Simulation summary

[Pd(SO4)2(H2O)2]²⁻(aq), square planar, singlet, ligand bound by 2 sulfuryl O; ligand, in any protonation state: sulfate / B3LYP-D4/C-PCM with no outer waters / bond length from Pd to the ligand's sulfuryl O: 2.021 Å / bond length from Pd to water: 2.065 Å